Computed values

Al4V5(110) surface (space group I4/mmm), slab thickness = 18.4 Å
functional: DFT-r2SCAN
nearest-neighbor distance averaged over all atoms: 2.578 Å
film thickness measured between the outermost atomic centers: 16.25 Å
shortest interatomic distance d_min: 2.526 Å

HfNi6Si6 (space group P6/mmm)
functional: SevenNet-0 (machine-learned potential)
remark: without LO-TO splitting
highest-frequency Γ mode without LO–TO splitting: 501 cm^-1

Ir2PuSi2 (space group P4/nmm), Ga_Si (4-fold site), doped with 25% gallium
functional: DFT-PBEsol
remark: not the ground state
DOS within ~0.4 eV of E_F: 1.701 states/eV per atom
spin polarisation near the Fermi level: 69.43 %
net spin magnetisation per cell: 10.06 μ_B
maximum site-projected spin moment: 4.777 μ_B

Ag3Cu, (0001) slab, ~9 Å thick, outermost Ag replaced by Zn
functional: DFT-PBEsol
DOS within ~0.2 eV of E_F: 0.382 states/eV per atom

Ga2Al3PAs4 (space group Imm2), (010) surface, 8.0 Å film
functional: DFT-PBEsol
conduction band minimum below the vacuum level: 4.26 eV

CuN2Na5 (space group I4/mmm)
functional: vdW-DF-cx
remark: doubtful: it includes the strain energy of another functional's geometry
mixing energy relative to Cu3N and Na3N in the Pm-3m structure: -75.19 meV/atom

spinel tin nitride (space group Fd-3m)
functional: DFT-r2SCAN
electron band mass: 0.11 m_0

HfS3Se5Sn3 (space group P3m1), Sb_S (site 3 of 3), sublattice concentration 1/9
functional: r2SCAN+D3(BJ)
calculated gap between the highest occupied and lowest unoccupied levels: 0.000 eV

MnO4Pd (space group C2/m), nanosheet, 1 ML
functional: rVV10
remark: not the ground state; doubtful
directionally averaged hole effective mass (harmonic mean): 5.032 m_0

L12 CrPt3 (space group Pm-3m), Ir substituting for Pt, 1 in 24
functional: r2SCAN+rVV10
remark: doubtful
DOS within ~0.4 eV of E_F: 1.068 states/eV per atom
spin polarisation near the Fermi level: 49.02 %
net spin magnetisation per cell: 22.77 μ_B
maximum site-projected spin moment: 3.156 μ_B

Al5As6Ga2P (space group Cm), neutral Ga_Al (site 5 of 5), 28-atom simulation cell
functional: r2SCANh
calculated largest E_g near the Fermi energy: 2.171 eV
calculated gap between the highest occupied and lowest unoccupied levels: 2.171 eV

Mg2LaY2 (space group Cmcm), (001) surface, 8.2 Å film
functional: DFT-r2SCAN
workfunction: 3.39 eV